DFT results

r2SCAN molecular dynamics run on H-terminated Si(111) (initially one H per surface Si) with 0.9 H atoms per nm² replaced by Br, recoil ejection of SiBr from the surface, 18.78 eV center-of-mass recoil of SiBr along the outward normal, with its Si atom 2.26 Å below the highest atom and 3 Si-Si bonds to the substrate, cell area 1.15 nm², T = 0 K, one trajectory finished: force pulling the SiBr back (at 73.42 fs) = 1.53 eV/Å, force pulling the SiBr back (at 87.69 fs) = 0.89 eV/Å, force pulling the SiBr back (at 100.46 fs) = 0.53 eV/Å